With PET-OMat-S (machine-learned potential), we obtain for C₂GeInRe₆ (P4/mmm) a heat of formation of 0.50 eV per atom.